According to r²SCAN+D3(BJ)-ATM, Al-site Cd (CdAl) (site 2 of 4) in Al$_{4}$Se$_{3}$S [#156] (1/16 substitution) has a total spin moment per cell of 1 Bohr magnetons and a max. atomic spin moment m$_{s}$ of 0.065 Bohr magnetons.
According to PBEsol+D3, Si substituting for Ga in In3GaTeSe3 [P3m1] (1 in 4) (remark: doubtful) has a total spin moment per cell of 0.333 Bohr magnetons and a max. atomic spin moment m$_{s}$ of 0.058 Bohr magnetons.
According to WC, Sb substituting for Ti in SnTi2O6 [C2] (1 in 8) has a total spin moment per cell of 1 Bohr magnetons and a max. atomic spin moment m$_{s}$ of 0.205 Bohr magnetons.
According to r²SCAN+rVV10, Al-site Hg (HgAl) (site 2 of 3) in AlBN$_{2}$ [#8] (1/9 substitution) (remark: doubtful) has a total spin moment per cell of 1 Bohr magnetons.